{"formula": "ordered Mg₀.₂Cd₀.₈S₀.₈Te₀.₂", "sg": "R3m", "case": "under uniaxial strain of +1.2% in the [0001] direction", "xc": "MACE-MPA-0 (machine-learned potential)", "volume per atom [Å³/atom]": 28}
{"formula": "In₃BN₂P₂", "sg": "P3m1", "case": "at 3 GPa", "xc": "r2SCAN", "volume per atom [Å³/atom]": 17}